HSE06 hybrid DFT run on C12H6N2S4 (space group P21/c) finished: calculated minimum direct band gap = 2.44 eV, calculated electronic band gap Eg with SOC included = 2.41 eV